clean Rh(111), surface Rh atom (bonded to 9 Rh, and to Se of the adsorbate; 0.1 Å above the adsorbate-free surface's top heavy atom) beside intact adsorbed H2Se, coverage 1.01 per nm²; r²SCAN on r²SCAN+rVV10 geometries (remark: at best metastable, as a reacted form is lower); Bader charge of Rh (ground state): -0.06 e; Bader charge of Rh (with the core hole, counting its charge): -0.15 e